{"compound": "Zr4CN3", "space_group": "P-3m1, trigonal", "method": "DFT-PBEsol", "D(E) averaged from about 0.2 eV below to about 0.2 eV above EF [states/eV per atom]": 0.273, "G_VRH [GPa]": 154.7, "VRH Young's modulus [GPa]": 385.4, "C11 [GPa]": 480.8, "C12 [GPa]": 153.1, "C13 [GPa]": 117.3}